Computed values

When the gas-phase reaction Hf(CH3O)(MeCp)2(CH3) → Hf(HCHO)(MeCp)2 + CH4 is calculated with PBE0-D3(BJ) (remark: the same calculation in ωB97M-V missed its lab check on main-group barriers), the ΔH‡(298 K), single step is 145.4 kJ mol⁻¹ and the activation entropy of an individual reaction step at 298 K and 1 bar is -31 J/(mol K).

When the gas-phase reaction Al(CH3)3 + Si(NH2)(OSiH3)3 → Al(NHSi(OSiH3)3)(CH3)2 + CH4 (second reactant: a molecular model of an amino group on oxide; surface modeled: silicon oxynitride) is calculated with PBE0-D3(BJ)//ωB97X-D3(BJ) (remark: not checked against measurements), the enthalpy of the singlet transition state relative to the separated reactants at 298 K is -9.3 kJ mol⁻¹.

We ran PW6B95-D3(BJ)//ωB97X-D3(BJ) on the gas-phase abstraction ZrCl4 + SiH3 → ZrCl3 + SiH3Cl (remark: the same calculation in ωB97M-V missed its lab check on activation energies; the saddle lies below the separated products) and found that its ΔH‡(298 K) relative to separated reactants on the doublet surface is 4.3 kJ mol⁻¹.

When the gas-phase protolysis CoCp2 + HCOOH → Co(HCOO)Cp + CpH is calculated with ωB97M-V//ωB97X-D3(BJ) (remark: this method missed its lab check on activation energies; part of the path wasn't followed, so the barrier may be higher), the ΔH‡(298 K) relative to separated reactants on the doublet surface is 80.4 kJ mol⁻¹.

We ran PBE0-D3(BJ) on the gas-phase reaction MoCp(allyl)(CO)2 + NH3 → Mo(allyl)(NH2)(CO)2 + CpH (remark: not checked against measurements; the saddle lies below the separated products; the barrier from the reactants' complex may be much higher) and found that its Δ‡H (one step, 298 K, from separated reactants) is 192.8 kJ mol⁻¹ and its single-step activation entropy from isolated reactants at T = 298 K, p = 1 bar is -150 J/(mol K).

When the homogeneous gas reaction SiHCl3 + O → SiCl3 + OH (abstraction by O) is calculated with PBE0-D3(BJ)//ωB97X-D3(BJ) (remark: the same calculation in ωB97M-V missed its lab check on activation energies), the activation enthalpy ΔH‡ at 298 K for the triplet pathway from isolated reactants is -12.2 kJ mol⁻¹.

When the gas-phase reaction B(OtBu)3 + H2S → B(OtBu)2(SH) + tBuOH is calculated with ωB97M-V//PBE0-D3(BJ) (remark: not checked against measurements; the barrier from the reactants' complex may be much higher), the Δ‡H (one step, 298 K, from separated reactants) is 117.1 kJ mol⁻¹, the single-step Gibbs energy of the transition state relative to separated reactants at 298 K and 1 bar is 164 kJ mol⁻¹, the single-step Gibbs energy of the transition state relative to separated reactants at 500 K and 1 bar is 195 kJ mol⁻¹ and the single-step Gibbs energy of the transition state relative to separated reactants at 700 K and 1 bar is 226 kJ mol⁻¹.

When the gas-phase reaction AlH(CH3)2 → Al(CH3) + CH4 is calculated with r²SCAN+rVV10//PBE0-D3(BJ) (remark: the same calculation in ωB97M-V missed its lab check on main-group barriers), the ΔH‡(298 K), single step is 287.6 kJ mol⁻¹.

When WO2Cl2 + CH3 → WO2Cl + CH3Cl (abstraction, gas phase) is calculated with CCSD(T)//ωB97X-D3(BJ) (remark: the same calculation in ωB97M-V missed its lab check on activation energies; the saddle lies below the separated products; strong spin-orbit coupling is left out; its basis overbinds saddles with such heavy atoms, so the barrier is probably too low), the ΔH‡(298 K) relative to separated reactants on the doublet surface is 68.6 kJ mol⁻¹.

When the gas-phase reaction Al(N(CH3)2)2(hfac) → Al(CH3NCH2)(hfac) + HN(CH3)2 (hfac: hexafluoroacetylacetonate) is calculated with r²SCAN+rVV10//PBE0-D3(BJ) (remark: the same calculation in ωB97M-V missed its lab check on main-group barriers; the saddle lies below the separated products), the ΔH‡(298 K), single step is 208.1 kJ mol⁻¹.

When the gas-phase reaction Ti(N(CH3)2)4 → TiH(N(CH3)2)3 + CH3NCH2 is calculated with RPBE//PBE0-D3(BJ) (remark: the same calculation in ωB97M-V missed its lab check on main-group barriers), the ΔH‡(298 K), single step is 197.6 kJ mol⁻¹.

When the gas-phase protolysis Ir(EtCp)(chd) + HCOOH → Ir(HCOO)(chd) + EtCpH (EtCpH: 1-ethylcyclopentadiene, chd: 1,3-cyclohexadiene) is calculated with ωB97M-V//ωB97X-D3(BJ) (remark: this method missed its lab check on activation energies), the enthalpy of the singlet transition state relative to the separated reactants at 298 K is 144.8 kJ mol⁻¹.

When the gas-phase reaction Pt(MeCp)(CH3)3 → Pt(MeCp)(CH3) + C2H6 is calculated with CCSD(T)//PBE0-D3(BJ) (remark: the same calculation in ωB97M-V missed its lab check on main-group barriers), the ΔH‡(298 K), single step is 198.5 kJ mol⁻¹.

When the gas-phase reaction WCl5 + Si(OH)(OSiH3)3 → W(OSi(OSiH3)3)Cl4 + HCl (second reactant: a molecular model of a lone silanol; surface modeled: silica) is calculated with r²SCAN-D4//ωB97X-D3(BJ) (remark: not checked against measurements; strong spin-orbit coupling is left out), the ΔH‡(298 K) relative to separated reactants on the doublet surface is -21.2 kJ mol⁻¹.

We ran ωB97M-V//ωB97X-D3(BJ) on the gas-phase reaction Hf(CH3O)3Cp + SiH3NHSiH3 → Hf(N(SiH3)2)(CH3O)2Cp + CH3OH (second reactant: a molecular model of an imide bridge; surface modeled: silicon nitride) (remark: not checked against measurements; the saddle lies below the separated products) and found that its enthalpy of the singlet transition state relative to the separated reactants at 298 K is 19.2 kJ mol⁻¹.

When the gas-phase reaction SiMe3(NEt2) → SiHMe3 + EtN=CHMe is calculated with ωB97M-V//PBE0-D3(BJ) (remark: not checked against measurements), the one-step activation enthalpy at 298 K is 333.9 kJ mol⁻¹, the Gibbs free energy of activation at 298 K and 1 bar (one step) is 337 kJ mol⁻¹, the Gibbs free energy of activation at 500 K and 1 bar (one step) is 339 kJ mol⁻¹ and the Gibbs free energy of activation at 700 K and 1 bar (one step) is 341 kJ mol⁻¹.

We ran ωB97M-V in PySCF on the gas-phase reaction SbI3 + NH3 → SbI2(NH2) + HI (remark: not checked against measurements; the saddle lies below the separated products; the barrier from the reactants' complex may be much higher) and found that its Δ‡H (one step, 298 K, from separated reactants) is 69.9 kJ mol⁻¹.

When the gas-phase protolysis AlH(CH3)2 + N2H4 → Al(NH2NH)(CH3)2 + H2 is calculated with r²SCAN-D4//ωB97X-D3(BJ) (remark: the same calculation in ωB97M-V missed its lab check on activation energies), the enthalpy of the singlet transition state relative to the separated reactants at 298 K is -22.6 kJ mol⁻¹.

We ran PBE0-D3(BJ)//ωB97X-D3(BJ) on gas-phase protolytic ligand exchange between WF6 and (CH3)3CNH2 forming W((CH3)3CNH)F5 and HF (remark: the same calculation in ωB97M-V missed its lab check on activation energies) and found that its enthalpy of the singlet transition state relative to the separated reactants at 298 K is 86.0 kJ mol⁻¹.

We ran PBE0-D3(BJ)//ωB97X-D3(BJ) on the gas-phase reaction SiCl3(CH2CH2CH3) + cyclo[CH2SiH2CH2SiH2] → SiCl2(CH2CH2CH3)(CH2SiH2CH2SiH2Cl) (second reactant: a molecular model of a carbosilane ring of two Si; surface modeled: a low-k organosilicate) (remark: not checked against measurements) and found that its enthalpy of the singlet transition state relative to the separated reactants at 298 K is 164.7 kJ mol⁻¹.

When the gas-phase reaction MoOF4 + cyclo[OSiH2OSiH2OSiH2] → MoO(OSiH2OSiH2OSiH2F)F3 (second reactant: a molecular model of a siloxane ring of three Si; surface modeled: silica) is calculated with r²SCAN-D4//ωB97X-D3(BJ) (ωB97X-V for some structures) (remark: not checked against measurements), the enthalpy of the singlet transition state relative to the separated reactants at 298 K is 20.5 kJ mol⁻¹.

When the gas-phase reaction As(NEt2)3 → AsH(NEt2)2 + EtN=CHMe is calculated with ωB97M-V//PBE0-D3(BJ) (remark: not checked against measurements), the one-step activation enthalpy at 298 K is 306.7 kJ mol⁻¹, the Gibbs free energy of activation at 298 K and 1 bar (one step) is 309 kJ mol⁻¹, the Gibbs free energy of activation at 500 K and 1 bar (one step) is 310 kJ mol⁻¹ and the Gibbs free energy of activation at 700 K and 1 bar (one step) is 309 kJ mol⁻¹.

We ran ωB97M-V//ωB97X-D3(BJ) on the homogeneous gas-phase silylation step SiF4 + Si2H6 → SiH3SiF3 + SiH3F (remark: not checked against measurements) and found that its enthalpy of the singlet transition state relative to the separated reactants at 298 K is 228.5 kJ mol⁻¹.

We ran ωB97M(2)//PBE0-D3(BJ) on the gas-phase reaction Sc(OEt)3 → Sc(OH)(OEt)2 + C2H4 (remark: not checked against measurements) and found that its one-step activation enthalpy at 298 K is 279.0 kJ mol⁻¹.

When the gas-phase oxidative addition Rh(C2H4)(acac) + H2O → RhH(C2H4)(acac)(OH) (acac: acetylacetonate) is calculated with PW6B95-D3(BJ)//ωB97X-D3(BJ) (remark: the same calculation in ωB97M-V missed its lab check on activation energies), the enthalpy of the singlet transition state relative to the separated reactants at 298 K is 15.9 kJ mol⁻¹.

We ran ωB97M-V//PBE0-D3(BJ) on the gas-phase reaction Ge(NEt2)2 → Ge(NHEt)(NEt2) + C2H4 (remark: not checked against measurements) and found that its one-step activation enthalpy at 298 K is 266.0 kJ mol⁻¹, its Gibbs free energy of activation at 298 K and 1 bar (one step) is 266 kJ mol⁻¹, its Gibbs free energy of activation at 500 K and 1 bar (one step) is 266 kJ mol⁻¹ and its Gibbs free energy of activation at 700 K and 1 bar (one step) is 266 kJ mol⁻¹.

When the gas-phase reaction Ga(OtBu)3 + HF → GaF(OtBu)2 + tBuOH is calculated with PBE0-D3(BJ)//ωB97M-V (remark: not checked against measurements; the saddle lies below the separated products; the reactants first form a complex; the barrier from the reactants' complex may be much higher), the Δ‡H (one step, 298 K, from separated reactants) is -50.5 kJ mol⁻¹.

When the gas-phase reaction MoH2Cp2 + B(OH)(OSiH3)2 → MoH(OB(OSiH3)2)Cp2 + H2 (second reactant: a molecular model of boron's hydroxyl; surface modeled: silica) is calculated with r²SCAN-D4//ωB97X-D3(BJ) (remark: not checked against measurements), the enthalpy of the singlet transition state relative to the separated reactants at 298 K is 158.8 kJ mol⁻¹.

We ran ωB97M(2)//PBE0-D3(BJ) on the gas-phase reaction BMe2(OEt) → BHMe2 + MeCHO (remark: not checked against measurements) and found that its one-step activation enthalpy at 298 K is 222.2 kJ mol⁻¹.

We ran r²SCAN-D4//PBE0-D3(BJ) on the gas-phase reaction Ru(Me-amd)2 + H2O → Ru(OH)(Me-amd) + HMe-amd (Me-amd: N,N'-dimethylacetamidinato) (remark: not checked against measurements; the saddle lies below the separated products; the barrier from the reactants' complex may be much higher) and found that its Δ‡H (one step, 298 K, from separated reactants) is 10.1 kJ mol⁻¹.

When the gas-phase protolysis Rh(cod)Cp + CH3OH → Rh(CH3O)(cod) + CpH (cod: 1,5-cyclooctadiene) is calculated with r²SCAN-D4//ωB97X-D3(BJ) (remark: the same calculation in ωB97M-V missed its lab check on activation energies; the saddle lies below the separated products), the enthalpy of the singlet transition state relative to the separated reactants at 298 K is 82.1 kJ mol⁻¹.

We ran ωB97M(2)//PBE0-D3(BJ) on the gas-phase reaction Rh(EtCp)(chd) → Rh(cyclo[CH2CHCHCHCHCH]) + EtCpH (EtCpH: 1-ethylcyclopentadiene, chd: 1,3-cyclohexadiene) (remark: the same calculation in ωB97M-V missed its lab check on main-group barriers; the saddle lies below the separated products) and found that its ΔH‡(298 K), single step is 308.8 kJ mol⁻¹.